Simulation summary

LaPt3As (P4/nmm) by HSE06 -> calculated energy band gap 0.0 eV
BaMgCu2 (R-3m) by r²SCAN -> calculated energy band gap 0.0 eV
RbAmGeS4 (P21, no. 4) by HSE06 -> calculated energy band gap 2.0 eV
Ho(OH)S (P21/m, no. 11) by HSE06 (remark: 4f levels left out) -> calculated energy band gap 3.7 eV
TaP2O7 (Pa-3) by HSE06 -> calculated energy band gap 1.5 eV
AgNb2F11 (Ibam, no. 72) by HSE06 -> calculated energy band gap 4.1 eV
Ac2Mn2As2O3 (I4/mmm, no. 139) by r²SCAN -> calculated energy band gap 0.0 eV
SrYCuSe3 (Cmcm, no. 63) by HSE06 -> calculated energy band gap 1.9 eV
Fe2CuGa (P4/mmm) by HSE06 -> calculated energy band gap 0.0 eV
CsPN2 (C2/c, no. 15) by HSE06 -> calculated energy band gap 4.7 eV
chalcopyrite GaAlN2 by GW (G₀W₀@r2SCAN) -> calculated energy band gap 4.7 eV
GaHfF5 (C2/c, no. 15) by HSE06 -> calculated energy band gap 5.2 eV
BaScSe2F (P4/mmm, no. 123) by HSE06 -> calculated energy band gap 1.8 eV
Sr6Ag3Zn (P21/m, no. 11) by r²SCAN -> calculated energy band gap 0.0 eV
Ba5PtAu2O (Cmc21, no. 36) by HSE06 -> calculated energy band gap 0.0 eV
C2H5LiO2 (Pbca) by HSE06 -> calculated energy band gap 6.7 eV